Simulation summary

Rh3MgLa2Si4 (space group P-4m2) by DFT-r2SCAN → Re εr at 633 nm wavelength -2.7, dielectric loss factor ε″ at 633 nm wavelength 13
CuBaS3 (space group P21) by r2SCAN+rVV10 → Re εr at 633 nm wavelength 4.3, dielectric loss factor ε″ at 633 nm wavelength 1.7
SnRhYb (space group P-62m) by DFT-r2SCAN → Re εr at 633 nm wavelength -3.1, dielectric loss factor ε″ at 633 nm wavelength 15
MgZn10Ga2 (space group Fmmm) by DFT-r2SCAN → Re εr at 633 nm wavelength -40, dielectric loss factor ε″ at 633 nm wavelength 28
La3Pt4Ge4 (space group Immm) by DFT-r2SCAN → Re εr at 633 nm wavelength 0.61, dielectric loss factor ε″ at 633 nm wavelength 12
CuPd4Se8 (space group F-43m) by DFT-r2SCAN → Re εr at 633 nm wavelength 3.0, dielectric loss factor ε″ at 633 nm wavelength 23
Zn7Au2Pd (space group P3m1) by DFT-r2SCAN → Re εr at 633 nm wavelength -19, dielectric loss factor ε″ at 633 nm wavelength 8.9
Nb2Rh9Cu (space group P4/mmm) by DFT-r2SCAN → Re εr at 633 nm wavelength -7.2, dielectric loss factor ε″ at 633 nm wavelength 39